{"compound": "Ga4AlSb5", "space_group": "R3m", "system": "(11-20) surface, 4.4 Å film", "method": "PBEsol+D3", "calculated smallest direct gap [eV]": 1.386, "experiment": "Al0.2Ga0.8Sb (alloy, F-43m): band gap = 0.94 eV (300 K, cast ingot, p-type 8.6e17 to 2.8e18 cm-3, optical)"}
{"compound": "Ge3Si3N8", "space_group": "Imm2, #44", "system": "neutral V_N defect (site 4 of 4), 28-atom simulation cell, with respect to the elemental phases", "method": "r2SCAN meta-GGA", "defect formation energy [eV]": 4.7}
{"compound": "AlSb", "space_group": "P3m1", "system": "neutral Sb vacancy, under -0.75% of biaxial strain in the (0001) plane, 36-atom cell", "method": "DFT (PBEsol)", "mean radial shift ⟨Δr⟩ of the defect's first neighbours (negative if inward) [Å]": -0.452, "maximum host-atom displacement [Å]": 0.864}
{"compound": "TiO2-II", "space_group": "Pbcn, #60", "system": "neutral V_Ti defect, 24-atom supercell, O-rich conditions", "method": "DFT (PBEsol)", "defect formation energy [eV]": 6.0}